First-principles data

the wurtzite LiCl (10-10) surface was studied in band alignment in G0W0 (on r2SCAN's bands), where its IP (G0W0) equals 10.17 eV and its EA (G0W0, most stable surface) equals 0.75 eV. CuBe4Cd3Sn8P16 in I-4 was studied in r2SCAN, where its theoretical density equals 4.44 g/cm^3, its formation energy ΔE_cp relative to the most competing phases equals 45 meV per atom, its energy of cohesion equals 3.39 eV per atom and its DOS at E_F equals 0.17 per eV per atom. Pr2MgSi2 in P4/mbm was studied in phonons alone in r2SCAN, at 300 K, where its electron λ_mfp (300 K, r2SCAN) equals 6.5 nm. Within r2SCAN, the NaAg15Al16Se8S24 (1-32) surface in P1 is found to have a surface energy per unit area of 0.5 J m-2. Within r2SCAN, Cu3Mn(IO3)6 in P-1 is found to have a degree of elongation of the equilibrium particle shape of 1.14, a flatness of the equilibrium crystal habit of 1.22, a percentage of total facet area from the dominant form in the equilibrium morphology of 25 %, an average surface energy of the equilibrium crystal shape of 0.31 J m-2 and a sphericity of the Wulff shape of 0.893. Within r2SCAN, the Co2Al (110) surface in P4/mmm is found to have a surface energy per unit area of 2.2 J m-2. Within r2SCAN, ruthenarsenite (RuAs) is found to have a bulk modulus of 188 GPa. Within r2SCAN, ZrW2 in Fd-3m is found to have a theoretical density of 13.72 g/cm^3, a formation energy ΔE_cp relative to the most competing phases of -135 meV per atom, an energy of cohesion of 7.34 eV per atom and a DOS at E_F of 0.39 per eV per atom. When it is measured, the density is 14.31 g/cm³ (Cu2Mg type). A15 V3Si in Pm-3n was studied in r2SCAN (remark: the magnetic order is undecided), where its maximum atomic magnetic moment μ_max equals 0.18 Bohr magnetons, its spontaneous magnetization equals 0.17 T, its absolute DOS spin polarization at E_F equals 32 % and its FM stabilisation energy against the most favourable competing order equals 4 meV per magnetic atom. Within r2SCAN, the Li5GaGe2O8 (010) surface in P2_1 is found to have a surface energy per unit area of 1.0 J m-2. Na2ZnSiO4 in Pc was studied in an optimally tuned hybrid (PBE-based, with a spin-orbit correction), where its calculated E_g,dir − E_g,fund (OT hybrid functional) equals 0.20 eV. Within r2SCAN+rVV10, Y3Zr2Sb3 in P6_3/mcm is found to have a bulk modulus of 89 GPa.